Calculated properties

When Si3N4 (amorphous) is measured, the electron affinity is 2.1 eV.
Task: estimate the HSE06@PBE result for the (0001) surface plane of beta-silicon nitride [P63/m, No. 176] (7.3-Å-thick slab).
Answer: electron affinity 3.34 eV

Q: What does HSE06@PBE give for a (010) film of hafnium oxide (roughly 8 angstroms thick)?
A: The electron affinity is 1.56 eV.

Task: estimate the RPBE+D3 result for a (001) film of indium(I) iodide (ca. 12 Å thick, outermost indium exchanged for thallium).
Answer: electron affinity 3.10 eV

Q: What does GGA-PBE give for the (110) surface plane of ZnCdMg2O4 [P4mm, No. 99] (11.0-Å-thick slab)?
A: The electron affinity is 3.31 eV.